{"compound": "Mg₈Pt₂Ag", "space_group": "C2/m", "method": "r²SCAN", "σ_abs/V for a small spherical nanoparticle in water at λ = 400–700 nm [μm²/μm³]": 15, "σ_abs/V for a small spherical nanoparticle in water at λ = 700–1350 nm [μm²/μm³]": 2.7}
{"compound": "CaIrIn3Ga", "space_group": "Pmma", "method": "r²SCAN", "σ_abs/V for a small spherical nanoparticle in water at λ = 400–700 nm [μm²/μm³]": 12, "σ_abs/V for a small spherical nanoparticle in water at λ = 700–1350 nm [μm²/μm³]": 3.4}
{"compound": "BaSrRh2Ge2", "space_group": "P4mm", "method": "r2SCAN+rVV10", "σ_abs/V for a small spherical nanoparticle in water at λ = 400–700 nm [μm²/μm³]": 21, "σ_abs/V for a small spherical nanoparticle in water at λ = 700–1350 nm [μm²/μm³]": 7.6}
{"compound": "ZrSi2", "space_group": "Cmcm", "method": "r²SCAN", "σ_abs/V for a small spherical nanoparticle in water at λ = 400–700 nm [μm²/μm³]": 9.8, "σ_abs/V for a small spherical nanoparticle in water at λ = 700–1350 nm [μm²/μm³]": 4.1}
{"compound": "Nb₂Ni₄Zn₃", "space_group": "P3̄m1", "method": "r²SCAN", "σ_abs/V for a small spherical nanoparticle in water at λ = 400–700 nm [μm²/μm³]": 9.9, "σ_abs/V for a small spherical nanoparticle in water at λ = 700–1350 nm [μm²/μm³]": 4.7}
{"compound": "Ca₃AgAu₆Ge₄", "space_group": "Imm2", "method": "r²SCAN", "σ_abs/V for a small spherical nanoparticle in water at λ = 400–700 nm [μm²/μm³]": 15, "σ_abs/V for a small spherical nanoparticle in water at λ = 700–1350 nm [μm²/μm³]": 5.6}
{"compound": "Ca2Rh3Al9", "space_group": "Cmcm", "method": "r²SCAN", "σ_abs/V for a small spherical nanoparticle in water at λ = 400–700 nm [μm²/μm³]": 12, "σ_abs/V for a small spherical nanoparticle in water at λ = 700–1350 nm [μm²/μm³]": 8.3}
{"compound": "YPd2Ag3", "space_group": "P6/mmm", "method": "r²SCAN", "σ_abs/V for a small spherical nanoparticle in water at λ = 400–700 nm [μm²/μm³]": 23, "σ_abs/V for a small spherical nanoparticle in water at λ = 700–1350 nm [μm²/μm³]": 5.4}
{"compound": "D03 TbMg₃", "method": "r²SCAN", "σ_abs/V for a small spherical nanoparticle in water at λ = 400–700 nm [μm²/μm³]": 18, "σ_abs/V for a small spherical nanoparticle in water at λ = 700–1350 nm [μm²/μm³]": 4.8}
{"compound": "La₈Ir₃Te₄S", "space_group": "R3̄m", "method": "r2SCAN+rVV10", "σ_abs/V for a small spherical nanoparticle in water at λ = 400–700 nm [μm²/μm³]": 8.1, "σ_abs/V for a small spherical nanoparticle in water at λ = 700–1350 nm [μm²/μm³]": 8.3}
{"compound": "Mg3RhZn", "space_group": "Pmmn", "method": "r²SCAN", "σ_abs/V for a small spherical nanoparticle in water at λ = 400–700 nm [μm²/μm³]": 21, "σ_abs/V for a small spherical nanoparticle in water at λ = 700–1350 nm [μm²/μm³]": 5.1}
{"compound": "La3Rh2Ga9", "space_group": "Immm", "method": "r²SCAN", "σ_abs/V for a small spherical nanoparticle in water at λ = 400–700 nm [μm²/μm³]": 13, "σ_abs/V for a small spherical nanoparticle in water at λ = 700–1350 nm [μm²/μm³]": 3.5}
{"compound": "Pd₆AuBi", "space_group": "Fm3̄m", "method": "r²SCAN", "σ_abs/V for a small spherical nanoparticle in water at λ = 400–700 nm [μm²/μm³]": 15, "σ_abs/V for a small spherical nanoparticle in water at λ = 700–1350 nm [μm²/μm³]": 3.5}
{"compound": "Ti₃AuIn₂", "space_group": "P4/mmm", "method": "r²SCAN", "σ_abs/V for a small spherical nanoparticle in water at λ = 400–700 nm [μm²/μm³]": 16, "σ_abs/V for a small spherical nanoparticle in water at λ = 700–1350 nm [μm²/μm³]": 5.3}
{"compound": "Rh₅GeSi₂", "space_group": "Pbam", "method": "r²SCAN", "σ_abs/V for a small spherical nanoparticle in water at λ = 400–700 nm [μm²/μm³]": 14, "σ_abs/V for a small spherical nanoparticle in water at λ = 700–1350 nm [μm²/μm³]": 4.4}
{"compound": "Nd3Se4", "space_group": "I-43d", "method": "r2SCAN+rVV10", "σ_abs/V for a small spherical nanoparticle in water at λ = 400–700 nm [μm²/μm³]": 4.7, "σ_abs/V for a small spherical nanoparticle in water at λ = 700–1350 nm [μm²/μm³]": 10}
{"compound": "La₄ZnTe₃", "space_group": "Cmmm", "method": "r2SCAN+rVV10", "σ_abs/V for a small spherical nanoparticle in water at λ = 400–700 nm [μm²/μm³]": 19, "σ_abs/V for a small spherical nanoparticle in water at λ = 700–1350 nm [μm²/μm³]": 12}
{"compound": "Rh₂GaP", "space_group": "P2₁/c", "method": "r²SCAN", "σ_abs/V for a small spherical nanoparticle in water at λ = 400–700 nm [μm²/μm³]": 12, "σ_abs/V for a small spherical nanoparticle in water at λ = 700–1350 nm [μm²/μm³]": 5.2}
{"compound": "VMoRh₆", "space_group": "P4/mmm", "method": "r²SCAN", "σ_abs/V for a small spherical nanoparticle in water at λ = 400–700 nm [μm²/μm³]": 5.8, "σ_abs/V for a small spherical nanoparticle in water at λ = 700–1350 nm [μm²/μm³]": 1.9}
{"compound": "Mn₆NiGaN₂", "space_group": "Fm3̄m", "method": "r²SCAN", "σ_abs/V for a small spherical nanoparticle in water at λ = 400–700 nm [μm²/μm³]": 14, "σ_abs/V for a small spherical nanoparticle in water at λ = 700–1350 nm [μm²/μm³]": 6.3}
{"compound": "VMo₅B₄", "space_group": "P4/m", "method": "r²SCAN", "σ_abs/V for a small spherical nanoparticle in water at λ = 400–700 nm [μm²/μm³]": 12, "σ_abs/V for a small spherical nanoparticle in water at λ = 700–1350 nm [μm²/μm³]": 3.9}
{"compound": "Hf₆Pd₇Ga₁₆", "space_group": "Fm3̄m", "method": "r²SCAN", "σ_abs/V for a small spherical nanoparticle in water at λ = 400–700 nm [μm²/μm³]": 12, "σ_abs/V for a small spherical nanoparticle in water at λ = 700–1350 nm [μm²/μm³]": 3.5}
{"compound": "MgPd6Si4", "space_group": "P-6m2", "method": "r²SCAN", "σ_abs/V for a small spherical nanoparticle in water at λ = 400–700 nm [μm²/μm³]": 16, "σ_abs/V for a small spherical nanoparticle in water at λ = 700–1350 nm [μm²/μm³]": 5.3}
{"compound": "HfTiB₃", "space_group": "Cmcm", "method": "r²SCAN", "σ_abs/V for a small spherical nanoparticle in water at λ = 400–700 nm [μm²/μm³]": 12, "σ_abs/V for a small spherical nanoparticle in water at λ = 700–1350 nm [μm²/μm³]": 5.8}
{"compound": "BaAu6Si2", "space_group": "P4/mmm", "method": "r²SCAN", "σ_abs/V for a small spherical nanoparticle in water at λ = 400–700 nm [μm²/μm³]": 17, "σ_abs/V for a small spherical nanoparticle in water at λ = 700–1350 nm [μm²/μm³]": 5.0}
{"compound": "YNi4Pd", "space_group": "F-43m", "method": "r²SCAN", "σ_abs/V for a small spherical nanoparticle in water at λ = 400–700 nm [μm²/μm³]": 18, "σ_abs/V for a small spherical nanoparticle in water at λ = 700–1350 nm [μm²/μm³]": 3.9}
{"compound": "YSc₂SnN", "space_group": "P4/mmm", "method": "r²SCAN", "σ_abs/V for a small spherical nanoparticle in water at λ = 400–700 nm [μm²/μm³]": 16, "σ_abs/V for a small spherical nanoparticle in water at λ = 700–1350 nm [μm²/μm³]": 6.7}
{"compound": "Na₂CuAuTe₂", "space_group": "P6̄m2", "method": "r2SCAN+rVV10", "σ_abs/V for a small spherical nanoparticle in water at λ = 400–700 nm [μm²/μm³]": 4.6, "σ_abs/V for a small spherical nanoparticle in water at λ = 700–1350 nm [μm²/μm³]": 2.8}
{"compound": "Pd₂CuZn₃Al₃", "space_group": "P6̄2m", "method": "r²SCAN", "σ_abs/V for a small spherical nanoparticle in water at λ = 400–700 nm [μm²/μm³]": 13, "σ_abs/V for a small spherical nanoparticle in water at λ = 700–1350 nm [μm²/μm³]": 3.8}
{"compound": "BaIrP", "space_group": "P213", "method": "r²SCAN", "σ_abs/V for a small spherical nanoparticle in water at λ = 400–700 nm [μm²/μm³]": 14, "σ_abs/V for a small spherical nanoparticle in water at λ = 700–1350 nm [μm²/μm³]": 6.7}
{"compound": "Co₂RhGa₄", "space_group": "I4/mmm", "method": "r²SCAN", "σ_abs/V for a small spherical nanoparticle in water at λ = 400–700 nm [μm²/μm³]": 20, "σ_abs/V for a small spherical nanoparticle in water at λ = 700–1350 nm [μm²/μm³]": 6.6}
{"compound": "Y₂Au₃Si", "space_group": "Pmm2", "method": "r²SCAN", "σ_abs/V for a small spherical nanoparticle in water at λ = 400–700 nm [μm²/μm³]": 23, "σ_abs/V for a small spherical nanoparticle in water at λ = 700–1350 nm [μm²/μm³]": 6.6}